First-principles data

## RbNaSiF6 in P42/mmc, tetragonal
HSE06 hybrid DFT results
calculated bandgap energy: 9.5 eV

## Gd2CdSb4 in P-4m2, tetragonal
r2SCAN meta-GGA results
calculated bandgap energy: 0.0 eV

## B3O4F in Pnma, orthorhombic
evGW0 results
calculated bandgap energy: 11.1 eV

## Zn2GaSi2As5 in C2, monoclinic
HSE06 hybrid DFT results
calculated bandgap energy: 1.8 eV

## Sr2CrMoO6 in Fm-3m, cubic
DFT (PBE) results
calculated bandgap energy: 0.0 eV

## ordered Cs0.5Na0.5Cl in R-3m, rhombohedral
DFT (PBE) results
calculated bandgap energy: 4.6 eV

## Sr3I6Br2 in C2/m, monoclinic
HSE06 hybrid DFT results
calculated bandgap energy: 3.0 eV

## Ag3W3O10 in P2/m, monoclinic
DFT (PBEsol) results
calculated bandgap energy: 0.0 eV

## NaLiSnSe2 in Pmn21
HSEsol results
calculated bandgap energy: 0.7 eV

## InSeF in P3m1, trigonal
r²SCAN+rVV10 results
calculated bandgap energy: 0.6 eV

## Ge2SeS3 in C2, start: HSE06
GW (G0W0@HSE06) results
calculated bandgap energy: 4.0 eV

## CsPdP in P4/nmm, tetragonal
DFT (PBE) results
calculated bandgap energy: 0.0 eV